We ran HISS on a (100)-oriented surface of YNiZn3 (space group P21/m) (12.1 Å thick film) and found that its density of states within about 0.2 eV of the Fermi level is 0.447 states/eV per atom.

We ran PBEsol on the (110) surface of ZrTi4Co (space group P4/mmm) (6.3 Å film) and found that its density of states within about 0.2 eV of the Fermi level is 1.321 states/eV per atom and its spin polarisation near the Fermi level is 7.86 %.